crystal, space group, method, calculated minimum direct band gap (G0W0+SOC) [eV], calculated minimum direct gap minus fundamental gap from G0W0 with spin-orbit coupling [eV]
Ac4CdP4Te, P3m1, G0W0@r2SCAN (with r2SCAN's spin-orbit coupling added), 1.08, 0.31
Sr2MgCdSb2Te, R3m, G0W0@r2SCAN (with r2SCAN's spin-orbit coupling added), 1.47, 0.00
BaBeH4, Pnma, G0W0@r2SCAN (with r2SCAN's spin-orbit coupling added), 5.99, 0.06
NaAgPdCl4, Pcca, G0W0@r2SCAN (with r2SCAN's spin-orbit coupling added), 3.05, 0.16
Zn24S23, Pm, G0W0@r2SCAN (with r2SCAN's spin-orbit coupling added), 3.42, 0.03
sodalite-type tetracalcium trialuminate, -, G0W0@r2SCAN, 6.79, 0.00
ZrSnO3, R-3, G0W0@r2SCAN (with r2SCAN's spin-orbit coupling added), 4.55, 0.89
K4YBi3S8, R-3m, G0W0@r2SCAN (with r2SCAN's spin-orbit coupling added), 2.14, 0.15
ZrW2O8, P213, G0W0@r2SCAN (with r2SCAN's spin-orbit coupling added), 6.06, 0.09
Rb3VSe4, Pnma, G0W0@r2SCAN (with r2SCAN's spin-orbit coupling added), 2.76, 0.00
lead metastannate (PbSnO3), R-3, G0W0@r2SCAN (with r2SCAN's spin-orbit coupling added), 4.90, 0.09